DFT results

* monoclinic Pd2AsSe [P21/c, #14]: r²SCAN states at the Fermi level per eV per atom of its element (Pd 4d) 0.36, states at the Fermi level per eV per atom of its element (As 4s) 0.089, states at the Fermi level per eV per atom of its element (As 4p) 0.45, states at the Fermi level per eV per atom of its element (Se 4p) 0.49
* MgIrO4 [P21/c]: r²SCAN states at the Fermi level per eV per atom of its element (Ir 5d) 0.22, states at the Fermi level per eV per atom of its element (O 2p) 0.092
* monoclinic Ga3Ni2Ca2 [C2/m, #12]: r²SCAN states at the Fermi level per eV per atom of its element (Ca 3d) 0.27, states at the Fermi level per eV per atom of its element (Ni 3d) 0.38, states at the Fermi level per eV per atom of its element (Ga 4s) 0.031, states at the Fermi level per eV per atom of its element (Ga 4p) 0.31
* Mg2Pd3P2 [C2/m]: r²SCAN states at the Fermi level per eV per atom of its element (Pd 4d) 0.25, states at the Fermi level per eV per atom of its element (P 3p) 0.53
* tetragonal Sn4CuIr3Sr2 [P-4m2, #115]: r²SCAN states at the Fermi level per eV per atom of its element (Sr 4d) 0.50, states at the Fermi level per eV per atom of its element (Ir 5d) 0.75, states at the Fermi level per eV per atom of its element (Cu 3d) 0.12, states at the Fermi level per eV per atom of its element (Sn 5s) 0.052, states at the Fermi level per eV per atom of its element (Sn 5p) 0.47
* FePd4Au5 [C2/m]: r²SCAN states at the Fermi level per eV per atom of its element (Fe 3d) 1.26, states at the Fermi level per eV per atom of its element (Pd 4d) 0.48, states at the Fermi level per eV per atom of its element (Au 5d) 0.12
* orthorhombic Pt5Rh6Co [Immm, #71]: r²SCAN states at the Fermi level per eV per atom of its element (Co 3d) 0.71, states at the Fermi level per eV per atom of its element (Rh 4d) 1.39, states at the Fermi level per eV per atom of its element (Pt 5d) 0.92
* LaMgZn2Al [I-4m2]: r²SCAN states at the Fermi level per eV per atom of its element (La 5d) 1.28, states at the Fermi level per eV per atom of its element (La 4f) 0.076, states at the Fermi level per eV per atom of its element (Zn 3d) 0.014, states at the Fermi level per eV per atom of its element (Al 3p) 0.34